Computed values

CSi₉ in Cm, #8, -1.2% uniaxial strain along [001]
functional: GFN1-xTB (tight binding)
energy difference ΔE with respect to the unstrained lattice: 1.491 meV atom⁻¹
uniaxial normal stress (compression negative): -2.046 GPa

ordered In₀.₅Ga₀.₅Se in R3m, #160, +2% biaxial strain in the (0001) plane
functional: PBEsol+D3
energy difference ΔE with respect to the unstrained lattice: 5.382 meV atom⁻¹
mean in-plane stress σ∥ (positive = tensile): 1.737 GPa